Simulation summary

| crystal | space group | method | computed electronic band gap [eV] |
|---|---|---|---|
| Fr₅SbTe₄ | P1, No. 1 | HSE06 | 1.67 |
| MgIn₄ON₄ | Imm2, No. 44 | HSE06 | 0.75 |
| Sc2O | P-3m1 | r²SCAN+rVV10 | 0.00 |
| LiBaCuTe₂ | Fddd, No. 70 | r²SCAN | 0.85 |